| Compound | Space group | Case | Theory | Remark | Result |
|---|---|---|---|---|---|
| Pb2CdS2Se | Imm2 | +2.25% shear strain between [001] and [100] | MACE-MPA-0 (machine-learned potential) | - | energy relative to the unstrained cell 0.797 meV/atom; shear stress 0.456 GPa |
| HfRh5 | Cmmm | (100) biaxial strain, ε = -1.5% | r2SCAN | doubtful | energy relative to the unstrained cell 8.129 meV/atom |
| Cd3Hg2S3Te2 | I-4m2 | ε_[001] = -1.2%, uniaxial | SevenNet-0 (machine-learned potential) | - | energy relative to the unstrained cell 0.293 meV/atom; uniaxial stress, positive in tension -0.253 GPa |
| cubic antiperovskite Ba3SnO | - | (110) biaxial strain, ε = +1.2% | LDA | - | energy relative to the unstrained cell 1.990 meV/atom; mean in-plane stress, positive in tension 1.023 GPa |